Computed values

C11H14N2O4S in #4 / r²SCAN+rVV10 / nearest neighbours (H–N) 1.02 Å / nearest neighbours (C–H) 1.08 Å / nearest neighbours (C–O) 1.22 Å / nearest neighbours (C–C) 1.34 Å / nearest neighbours (O–S) 1.44 Å
Mg3Zn2Ga in Cmmm / DFT (r2SCAN) / nearest neighbours (Mg–Zn) 2.82 Å / nearest neighbours (Mg–Ga) 2.85 Å
La7As5Te in #63 / r²SCAN+rVV10 / nearest neighbours (La–As) 2.92 Å / nearest neighbours (La–Te) 3.26 Å
HgAs2 in #12 / r²SCAN+rVV10 / nearest neighbours (As–As) 2.47 Å / nearest neighbours (Hg–As) 2.62 Å
V3Ni12Al in #187 / DFT (r2SCAN) / nearest neighbours (Ni–Ni) 2.46 Å / nearest neighbours (V–Ni) 2.46 Å / nearest neighbours (Ni–Al) 2.48 Å
SeF in #1 / r²SCAN+rVV10 / nearest neighbours (Se–F) 1.72 Å / nearest neighbours (Se–Se) 2.30 Å
Y3CmZr4O14 in #166 / DFT (r2SCAN) / nearest neighbours (Zr–O) 2.08 Å / nearest neighbours (Y–O) 2.26 Å / nearest neighbours (Cm–O) 2.35 Å
Ti9Cr4Fe in P63/mmc / DFT (r2SCAN) / nearest neighbours (Ti–Fe) 2.36 Å / nearest neighbours (Cr–Cr) 2.50 Å / nearest neighbours (Ti–Cr) 2.68 Å
CrNpO4(OH)2 in #2 / DFT (r2SCAN) / nearest neighbours (O–H) 0.97 Å / nearest neighbours (Np–O) 1.91 Å / nearest neighbours (Cr–O) 1.94 Å
Ba3Sr4Ca in #71 / DFT (r2SCAN) / nearest neighbours (Ba–Ca) 4.16 Å / nearest neighbours (Sr–Sr) 4.20 Å
LiAgPbBr4 in #74 / r²SCAN+rVV10 / nearest neighbours (Ag–Br) 2.63 Å / nearest neighbours (Li–Br) 2.75 Å / nearest neighbours (Pb–Br) 3.00 Å
In2(N2H6)F8·2H2O in #2 / r²SCAN+rVV10 / nearest neighbours (H–O) 0.99 Å / nearest neighbours (N–H) 1.03 Å / nearest neighbours (H–F) 1.51 Å / nearest neighbours (In–F) 2.07 Å
PaPdCu4 in #216 / DFT (r2SCAN) / nearest neighbours (Cu–Cu) 2.46 Å / nearest neighbours (Pa–Cu) 2.91 Å / nearest neighbours (Pd–Cu) 2.91 Å
YMg5Au2 in #71 / DFT (r2SCAN) / nearest neighbours (Mg–Au) 2.74 Å / nearest neighbours (Y–Au) 3.07 Å
YGeSb in #63 / DFT (r2SCAN) / nearest neighbours (Ge–Ge) 2.59 Å / nearest neighbours (Sb–Sb) 2.97 Å / nearest neighbours (Y–Ge) 3.08 Å
PdAg4Au4 in #139 / DFT (r2SCAN) / nearest neighbours (Ag–Au) 2.88 Å / nearest neighbours (Pd–Au) 2.88 Å